Task: estimate the PET-OMAD-S (machine-learned potential) result for monoclinic W2AlInSe8 [Cm, #8].
Answer: shear modulus (Hill average) 27.55 GPa, Young's modulus (Hill average) 71.58 GPa, Poisson's ratio (Hill average) 0.299, longitudinal speed of sound in a polycrystal 3.652 km/s, transverse speed of sound in a polycrystal 1.956 km/s and elastic Debye temperature 232.4 K

Task: estimate the DFT (PBEsol) result for a 2D slab of In3GaTe4 (uniaxial strain of -1.5% parallel to the shortest primitive vector).
Answer: computed band gap 1.44 eV

Q: What does DFT (PBEsol) give for Ti3HfCN3 [P4/mmm]?
A: The density of states within about 0.2 eV of the Fermi level is 0.374 states/eV per atom.

Q: What does MACE-MPA-0 (machine-learned potential) give for tetragonal MnSiAl2 [I4/mmm, #139]?
A: The volume is 13.0 Å³/atom.

Task: estimate the ωB97X result for rhombohedral RbCuF6 [R-3m, #166] (in the unit cell of RbAgF6).
Answer: computed smallest direct gap 7.739 eV

Q: What does MACE-MPA-0+D3(BJ) (machine-learned potential) give for MgSn5O6 [P4mm]?
A: The energy of formation is -1.64 eV/atom.

Q: What does CAM-B3LYP give for monoclinic Na4AlGaF10 [C2/m, #12] (+1.8% shear deformation between [100] and [010])?
A: The computed smallest direct gap is 11.41 eV and the median energy of the optical transitions is 21.77 eV.

Task: estimate the r²SCAN+D3(BJ)-ATM result for triclinic C2H2BClF3N [P-1, #2] (under 1 GPa) (remark: doubtful).
Answer: hole mass (harmonic mean over directions) 4.392 m_e

Task: estimate the HSE06+D3 result for orthorhombic CCl2F2 [Fdd2, #43] (under 2 GPa).
Answer: computed band gap 7.53 eV

Task: estimate the DFT-LDA result for ZrV2Se4Te2 [P3m1] (spins ferromagnetic) (remark: doubtful: it includes the strain energy of another functional's geometry).
Answer: energy of formation -0.71 eV/atom

Q: What does DFT (PBEsol) give for tetragonal MnAl [P4/mmm, #123]?
A: The lattice constant a is 2.726 Å, the lattice constant c is 3.437 Å, the density is 5.325 g/cm³, the mean distance to the nearest neighbour is 2.583 Å, the shortest distance from Mn to its first shell of neighbours is 2.583 Å and the longest distance from Mn to its first shell of neighbours is 2.726 Å.
Measurements on it find a = 2.77, c = 3.54 Å (τ, tetragonally distorted CsCl type). Measurements on MnAl (τ (L1_0), P4/mmm) find a density of 5.2 g/cm³.

Task: estimate the MACE-MPA-0 (machine-learned potential) result for trigonal CdHg3Zn4Se8 [P3m1, #156] (biaxial ε∥ = +0.8%, (10-10) plane).
Answer: volume 27.3 Å³/atom

Task: estimate the DFT (PBEsol) result for Mg2In2O5 [P63/mmc].
Answer: volume 13.0 Å³/atom

Q: What does hybrid DFT (HSE06) give for hexagonal CdAuP [P63/mmc, #194] (in the unit cell of CaAuP)?
A: The computed band gap is 0.00 eV.

Task: estimate the DFT (r2SCAN) result for rhombohedral PdB2SiO6 [R-3, #148].
Answer: density of states within about 0.2 eV of the Fermi level 0.996 states/eV per atom

Q: What does MACE-MPA-0 (machine-learned potential) give for tetragonal Ti5Ta4Ir [P4/mmm, #123]?
A: The elastic constant C44 is 46.71 GPa and the Poisson's ratio (Hill average) is 0.410.